DFT results

| Compound | Symmetry | Theory | Result |
|---|---|---|---|
| B33 HfPt | - | DFT (r2SCAN) | bulk modulus K 190 GPa |
| monoclinic Ba₂ZnCl₆ | No. 14 | DFT (r2SCAN) | band gap Eg neglecting spin-orbit coupling (r2SCAN) 5.21 eV |
| CaBi2O4 | C2/m | r2SCAN+rVV10 shifted to the HSE06 gap | absorption threshold for vertical transitions at α = 1 μm⁻¹ 3.56 eV; calculated absorption onset relative to the band gap 0.69 eV; absorption threshold for vertical transitions at α = 10 μm⁻¹ 4.37 eV; direct contribution to the absorption coefficient at 589 nm 0.00 per μm; maximum theoretical PV efficiency for a 0.5-micrometer-thick absorber (direct absorption only) 1.2 % |
| tetragonal FeIn₂Te₄ | No. 82 | r2SCAN+rVV10 | effective mass of conduction electrons within the a–b plane 1.6 m_e; electron m* (∥ c) 1.1 m_e |